First-principles data

* Ag6Mo2O7F3Cl (space group P3m1), neutral F vacancy, 38-atom cell, from the pure elements: r2SCAN meta-GGA (remark: doubtful: it includes the strain energy of another functional's geometry) defect formation enthalpy ΔH_f 5.1 eV